Computed values

formula, symmetry, theory, result, observed
potassium metaborate, R-3c, HSE06, a-axis lattice constant 12.779 Å; c 7.441 Å, "a = 12.76, c = 7.34 Å (X-ray diffraction)"
K4Nb2S11, Pca21, HSE06+D3, computed smallest valence-to-conduction band separation at the same k-point 2.26 eV, -